Calculated properties

compound; symmetry; system; functional; result
Ti4GaAl3; Pmmm; +0.5% biaxial strain in the (010) plane; DFT (PBE); volume 16.2 Å3/atom
tetragonal Cd1 N2 Rb1 Sc1; P-4m2; lattice fixed to that of RbMgScN2; DFT (PBE); "lowest optical phonon frequency at Γ (imaginary shown as negative) 50.68 cm-1; direction-averaged optical dielectric constant 5.574; zero-frequency electronic refractive index (directional average) 2.361"